Within HSE06 on r2SCAN geometries, an O atom (bonded to 2 In and 2 Zn at 2.00 to 2.24 Å) in low-density amorphous InGaZnO₄ (4.75 g/cm³) (defect-free quenched configuration #2) (remark: such values missed their lab check; a learned potential made the glass; the sign means little, as η is near 1) is found to have a ¹⁷O QCC (C_Q) of 3.60 MHz.